Computed values

Q: What does MACE-MPA-0+D3(BJ) (machine-learned potential) give for the neutral V_Ga defect (site 1 of 3) in Ga7Te10 [R32] (34-atom cell, Te-rich)?
A: The defect formation energy is 1.37 eV.

Task: estimate the rVV10 result for a neutral S vacancy in MnSbS3 [R-3] (30-atom cell, from the pure elements).
Answer: defect formation energy 1.02 eV

Task: estimate the PBEsol result for the neutral V_O defect (site 2 of 6) in TaNb2BiO10 [Amm2] (28-atom cell, from the pure elements) (remark: doubtful: it includes the strain energy of another functional's geometry).
Answer: defect formation energy -0.72 eV

Task: estimate the SevenNet-0 (machine-learned potential) result for the neutral F_i defect in rutile RuO2 (24-atom cell, O-rich).
Answer: defect formation energy 0.17 eV

Task: estimate the PBE result for the neutral V_O defect in a sheet of Bi2OS2 (20-atom cell, from the pure elements).
Answer: defect formation energy 3.31 eV

Task: estimate the PBE result for neutral antisite Be on the Ag sublattice in BeAgGaS₃ [#2] (pure-element reservoirs, 36-atom supercell) (remark: doubtful: it includes the strain energy of another functional's geometry).
Answer: defect formation energy -0.63 eV

Task: estimate the PBEsol+D3(BJ) result for the neutral Al_Sb defect (site 2 of 3) in Ga3AlAsSb3 [R3m] (32-atom cell, from the pure elements) (remark: doubtful: it includes the strain energy of another functional's geometry).
Answer: defect formation energy 1.39 eV

Task: estimate the PBE result for a neutral N interstitial in HfTiC2 [R-3m] (28-atom cell, from the pure elements).
Answer: defect formation energy 3.01 eV

Q: What does PET-MAD-S 1.6 (machine-learned potential) give for the neutral V_Hf defect in Hf2TaC3 [P-3m1] (24-atom cell, from the pure elements)?
A: The defect formation energy is 7.73 eV.

Task: estimate the PET-OMat-S (machine-learned potential) result for the neutral Ga_i defect in AuGaTe2 [P3m1] (36-atom cell, from the pure elements).
Answer: defect formation energy 0.06 eV

Task: estimate the r²SCAN result for the neutral V_Ti defect (site 1 of 3) in Ti3NbC2 [Imm2] (24-atom cell, from the pure elements).
Answer: defect formation energy 4.26 eV

Task: estimate the LDA result for the neutral V_Sn defect in KRbSn2O3 [R-3m] (28-atom cell, from the pure elements) (remark: doubtful: it includes the strain energy of another functional's geometry).
Answer: defect formation energy 4.16 eV

Q: What does PW91 give for a neutral Ge vacancy (next to 6 Co and 3 Ti) in Ti3Co3Ge2Si [P3] (27-atom cell, from the pure elements) (remark: doubtful: it includes the strain energy of another functional's geometry)?
A: The defect formation energy is 2.12 eV.

Task: estimate the PET-MAD-S 1.6 (machine-learned potential) result for the neutral Ge_Te defect (next to 6 Ge) in ScGe2SbTe5 [P3m1] (36-atom cell, from the pure elements) (remark: doubtful: it includes the strain energy of another functional's geometry).
Answer: defect formation energy 1.62 eV

Q: What does r²SCAN give for a neutral Ga interstitial in Ga4Al2P5N [C2] (36-atom cell, from the pure elements)?
A: The defect formation energy is 3.58 eV.

Task: estimate the PBE result for the neutral V_O defect (site 4 of 6) in HfZr3O8 [Amm2] (24-atom cell, from the pure elements) (remark: doubtful: it includes the strain energy of another functional's geometry).
Answer: defect formation energy 5.95 eV

Q: What does PET-OMat-S+D3(BJ) (machine-learned potential) give for a neutral Li interstitial in CuAlNBr [I212121] (under +1.6% of biaxial strain in the (001) plane (on the ordered crystal's own axes), 32-atom cell, from the pure elements)?
A: The defect formation energy is -0.49 eV.

Q: What does PBE give for the neutral V_Zr defect in HfZr2TiO8 [P-42m] (24-atom cell, from the pure elements) (remark: doubtful: it includes the strain energy of another functional's geometry)?
A: The defect formation energy is 16.72 eV.

Task: estimate the PBE result for the neutral V_Ru defect in ZrRuNiSi2 [I-4m2] (25-atom cell, from the pure elements).
Answer: defect formation energy 1.31 eV

Task: estimate the SevenNet-l3i5+D3(BJ) (machine-learned potential) result for the neutral Sb_Te defect in BiSbSe2Te [R3m] (35-atom cell, from the pure elements).
Answer: defect formation energy 0.73 eV

Q: What does PBEsol+D3(BJ) give for the neutral V_Se defect (site 1 of 3) in Sn4S5Se3 [Pm] (24-atom cell, from the pure elements) (remark: doubtful: it includes the strain energy of another functional's geometry)?
A: The defect formation energy is 1.69 eV.

Q: What does r2SCAN+rVV10 give for the neutral V_Ga defect in a sheet of GaS (36-atom cell, S-rich) (remark: doubtful: it includes the strain energy of another functional's geometry)?
A: The defect formation energy is 2.31 eV.

Q: What does revTPSS give for the neutral Pb_Sn defect in PbSnSeTe [R3m] (28-atom cell, from the pure elements) (remark: doubtful: it includes the strain energy of another functional's geometry)?
A: The defect formation energy is -0.12 eV.

Task: estimate the optB88-vdW result for the neutral Cu_Te defect in pyrite-type CuTe2 (24-atom cell, Te-rich) (remark: doubtful: it includes the strain energy of another functional's geometry).
Answer: defect formation energy 0.81 eV

Q: What does PBE give for the neutral V_Mo defect in MoP [P3m1] (36-atom cell, P-rich) (remark: doubtful)?
A: The defect formation energy is 0.82 eV.

Task: estimate the PBE result for the neutral V_Si defect (site 4 of 4) in Ti3IrSi4 [Pm] (32-atom cell, from the pure elements).
Answer: defect formation energy 1.55 eV

Task: estimate the r²SCAN result for the neutral P_Al defect (next to 4 As) in Al4PAs3 [Pmm2] (32-atom cell, from the pure elements) (remark: doubtful: it includes the strain energy of another functional's geometry).
Answer: defect formation energy 3.16 eV

Q: What does r²SCAN give for the neutral As_Al defect (site 2 of 2) in GaAl4As5 [Imm2] (30-atom cell, from the pure elements) (remark: doubtful: it includes the strain energy of another functional's geometry)?
A: The defect formation energy is 2.54 eV.

Q: What does PET-OMat-S (machine-learned potential) give for the neutral V_Cs defect in Cs2NbF6 [P-3m1] (27-atom cell, from the pure elements)?
A: The defect formation energy is 1.87 eV.

Task: estimate the PBEsol result for the neutral V_W defect in 2H-WS2 (24-atom cell, W-rich) (remark: doubtful: it includes the strain energy of another functional's geometry).
Answer: defect formation energy 6.53 eV

Q: What does optB88-vdW give for the neutral Mo_Nb defect in NbMoS2Se2 [P-6m2] (24-atom cell, from the pure elements) (remark: doubtful: it includes the strain energy of another functional's geometry)?
A: The defect formation energy is 0.59 eV.

Q: What does LDA give for the neutral V_Sn defect (next to 3 S and 3 Se) in Sn3SSeTe [P3m1] (24-atom cell, from the pure elements) (remark: doubtful: it includes the strain energy of another functional's geometry)?
A: The defect formation energy is 1.07 eV.